compound	space group	system	functional	remark	result
NaAgGa2S4	I-4, #82	neutral antisite S on the Ag sublattice (S_Ag), 32 atoms per supercell, pure elements as reference	r2SCAN	-	ΔE_f 2.0 eV
SrPdRuGe2	I-4m2, #119	neutral Ge monovacancy (V_Ge), 25 atoms per supercell, pure elements as reference	HSE06	doubtful: it includes the strain energy of another functional's geometry	ΔE_f 2.9 eV
TiNiCu2	P4/nmm	(001) surface, 10.4 Å film	HSE06	-	computed band-gap energy 0.0 eV
HfZr2Cr2N5	C2/m, #12	neutral Zr monovacancy (V_Zr), supercell of 30 atoms	HSE06	-	DOS within ~0.4 eV of E_F 0.144 states/eV per atom; spin polarization ratio near the Fermi energy -6.77 %; net magnetic moment of the simulation cell (spin only) 16.68 Bohr magnetons; max. atomic spin moment m_s 2.824 Bohr magnetons
Nb2Al3	C2/m, #12	(100) face, film 6.9 angstroms in thickness	LDA	-	DOS within ~0.2 eV of E_F 0.519 states/eV per atom
Zr5SnSb2	C2/c, #15	neutral Zr monovacancy (V_Zr) (site 1 of 3), 32 atoms per supercell, pure elements as reference	PET-MAD-S 1.6 (machine-learned potential)	-	ΔE_f 2.1 eV
Mn	Cmcm, #63	neutral H interstitial (H_i), supercell of 24 atoms	LDA	-	DOS within ~0.4 eV of E_F 1.244 states/eV per atom
UWB4	Cmmm, #65	-	PBEsol+SOC	doubtful	DOS within ~0.4 eV of E_F 0.795 states/eV per atom; max. atomic spin moment m_s 0.278 Bohr magnetons; largest magnitude of the atomic orbital moment μ_L 0.376 Bohr magnetons
ZrSnS4	C2/m, #12	-	LDA	-	computed smallest direct gap 1.055 eV
LiGaO2	I-42d	(110) surface, 7.9 Å film	r2SCAN	-	ionization energy 6.5 eV
Cr4InAlC2	P-6m2, #187	(11-20) face, film 7.2 angstroms in thickness	BEEF-vdW	doubtful	magnetization M 0.5 Bohr magnetons per atom
W3MoSe8	P-6m2	S substituting for Se (site 4 of 4), 1 in 24	LDA	doubtful: it includes the strain energy of another functional's geometry	energy of substitution -0.8 eV